DFT results

Calculations on non-defect Si-O bond near the interface of a-InGaZnO4 covered by a-SiO2 (0.4 Å into the amorphous InGaZnO4 from interface 1, total charge 0, reaction: Si-O + H2 → Si-H + H-O) with r2SCAN+rVV10 (remark: one path at one site in one model; not checked against measurements) yield an energy of the initial state with respect to the neutral site plus free H2 of 0.89 eV, an energy of the transition state with respect to the neutral site plus free H2 of 2.63 eV and an energy of the final state with respect to the neutral site plus free H2 of 0.81 eV.